formula, space group, method, compression modulus [GPa]
tetragonal Ag1 Ga1 Mg2 Te4, I-42m, r²SCAN, 41